Simulation summary

## rhombohedral Ca3BaGe8 (R32), under uniaxial strain of -4.5% in the [0001] direction
PET-MAD-S 1.6 (machine-learned potential) results
energy relative to the unstrained cell: 11.08 meV/atom
uniaxial stress, positive in tension: -3.382 GPa

## C40 CrSi2 (P6222), biaxial ε_∥ = -1%, (0001) plane
PET-MAD-S 1.6 (machine-learned potential) results
energy relative to the unstrained cell: 2.663 meV/atom
mean in-plane stress, positive in tension: -3.831 GPa

## tetragonal InK3I4 (I4/mmm), under uniaxial strain of +3% in the [100] direction
PBEsol results
energy relative to the unstrained cell: 3.356 meV/atom
uniaxial stress, positive in tension: 0.794 GPa

## tetragonal Ga2AgLiTe4 (I-4), under uniaxial strain of +1.2% in the [110] direction
PET-OMat-S (machine-learned potential) results
energy relative to the unstrained cell: 0.555 meV/atom
uniaxial stress, positive in tension: 0.464 GPa

## La3NOS2 (C2/m), +1.5% shear strain between [100] and [010]
r2SCAN results
energy relative to the unstrained cell: 0.661 meV/atom
shear stress: 0.632 GPa

## wurtzite ZnO (P63mc), +1.6% biaxial strain in the (10-10) plane, other dimensions held
AM05 results
energy relative to the unstrained cell: 5.373 meV/atom
mean in-plane stress, positive in tension: 4.654 GPa

## MgHg3S2Te2 (Pm), +0.8% biaxial strain in the (001) plane
SevenNet-l3i5 (machine-learned potential) results
energy relative to the unstrained cell: 0.663 meV/atom
mean in-plane stress, positive in tension: 0.430 GPa

## monoclinic Tl2LaAcSe2S2 (P2/m), [010]–[100] shear strain: +1.5%
SevenNet-l3i5 (machine-learned potential) results
energy relative to the unstrained cell: 0.449 meV/atom
shear stress: 0.295 GPa